rhombohedral BrCl2K (R-3m, No. 166) by GGA-PBEsol => min. optical phonon freq. at Γ (imag. as negative) 53.95 cm-1, relative permittivity εr (electronic contribution, averaged over directions) 3.435, orientationally averaged refractive index in the long-wavelength limit 1.853, optical birefringence (extraordinary minus ordinary) 0.619
tetragonal As4In2MgSn (I-42m, No. 121) by HSE => min. optical phonon freq. at Γ (imag. as negative) 62.26 cm-1
trigonal Al2O8Si2Sr (P-3, No. 147) by MACE-MPA-0 (machine-learned potential) => min. optical phonon freq. at Γ (imag. as negative) 103.7 cm-1
NbZrTa2Ge2 (I4mm) by r²SCAN => min. optical phonon freq. at Γ (imag. as negative) 103.2 cm-1
cubic Al2BPt6 (Fm-3m, No. 225) by GGA-PBEsol => min. optical phonon freq. at Γ (imag. as negative) -48.48 cm-1
orthorhombic C2CuN3 (Cmcm, No. 63), biaxially strained by +2% in the (010) plane by rVV10 (remark: doubtful: it relaxed to a cell whose proportions differ from the given one's by over 8%) => min. optical phonon freq. at Γ (imag. as negative) 10.90 cm-1
cubic ordered Zr0.5Ti0.5Zn2 (F-43m, No. 216) by HSE => min. optical phonon freq. at Γ (imag. as negative) 106.7 cm-1
tetragonal AsLuO4 (I41/amd, No. 141), at a pressure of 6 GPa by GGA-PBEsol => min. optical phonon freq. at Γ (imag. as negative) 34.78 cm-1, relative permittivity εr (electronic contribution, averaged over directions) 3.751, orientationally averaged refractive index in the long-wavelength limit 1.937, optical birefringence (extraordinary minus ordinary) 0.125
tetragonal BeS4Zn3 (I-42m, No. 121) by PET-OMat-S+D3(BJ) (machine-learned potential) => min. optical phonon freq. at Γ (imag. as negative) 98.46 cm-1, orientation-averaged phonon thermal conductivity at 300 K 18.63 W/(m·K), lattice thermal conductivity perpendicular to the c axis at 300 K 19.03 W/(m·K), lattice contribution to the c-axis thermal conductivity at 300 K 17.83 W/(m·K), Tr(κL)/3 at 300 K with zero isotopic mass variance 19.92 W/(m·K)
cubic MoSnW6 (Pm-3, No. 200) by GGA-PBEsol => min. optical phonon freq. at Γ (imag. as negative) 88.05 cm-1, electron-phonon interaction constant lambda 0.529, electronic mean free path at T = 300 K 4.264 nm
rhombohedral As2BGa (R3m, No. 160) by r²SCAN => min. optical phonon freq. at Γ (imag. as negative) 86.68 cm-1
hexagonal CuLaSi (P63/mmc, No. 194), uniaxially strained by -4.5% along [11-20] by HSE => min. optical phonon freq. at Γ (imag. as negative) 76.47 cm-1
cubic AlCu2Ti (Fm-3m, No. 225), biaxially strained by -1% in the (110) plane by EAM (force field) => min. optical phonon freq. at Γ (imag. as negative) 151.8 cm-1
Cd2Sn2PAs3 (C2) by SOGGA => min. optical phonon freq. at Γ (imag. as negative) 41.05 cm-1
rhombohedral Cd2Se3TeZn2 (R3m, No. 160) by DFT-LDA => min. optical phonon freq. at Γ (imag. as negative) 28.79 cm-1
rhombohedral ordered ZnS0.4Se0.6 (R3m, No. 160) by r²SCAN => min. optical phonon freq. at Γ (imag. as negative) 40.55 cm-1, orientation-averaged phonon thermal conductivity at 300 K 13.85 W/(m·K), lattice thermal conductivity perpendicular to the c axis at 300 K 15.24 W/(m·K), Tr(κL)/3 at 300 K with zero isotopic mass variance 14.43 W/(m·K)
MgLi4P2 (P42/mnm) by PET-OMAD-S (machine-learned potential) => min. optical phonon freq. at Γ (imag. as negative) -49.24 cm-1
BaCaF2 (R-3m) by DFT-LDA => min. optical phonon freq. at Γ (imag. as negative) 109.5 cm-1
monoclinic Ag2Br2Cl2Hg (C2, No. 5), shear strain of +1.12% between the [001] and [010] directions by GGA-PBEsol => min. optical phonon freq. at Γ (imag. as negative) 20.44 cm-1
triclinic Sb2Se5Sn (P1, No. 1), biaxially strained by -2.4% in the (001) plane, cell otherwise fixed by SevenNet-l3i5+D3(BJ) (machine-learned potential) => min. optical phonon freq. at Γ (imag. as negative) 24.38 cm-1
trigonal ordered Si0.4375Ge0.5625 (P3m1, No. 156), under uniaxial strain of +2.4% in the [0001] direction, other dimensions fixed by Tersoff (force field) => min. optical phonon freq. at Γ (imag. as negative) 44.40 cm-1
LaIr5Al2 (I4/mmm), on the lattice of LaPt5Al2 by PET-OMat-S (machine-learned potential) => min. optical phonon freq. at Γ (imag. as negative) 28.72 cm-1
antiperovskite BiCa3N by GGA-PBEsol => min. optical phonon freq. at Γ (imag. as negative) 96.95 cm-1, orientation-averaged phonon thermal conductivity at 300 K 4.875 W/(m·K), Tr(κL)/3 at 300 K with zero isotopic mass variance 4.934 W/(m·K)
orthorhombic N4Ti3 (Pnma, No. 62) by PET-MAD-S 1.6+D3(BJ) (machine-learned potential) => min. optical phonon freq. at Γ (imag. as negative) 56.74 cm-1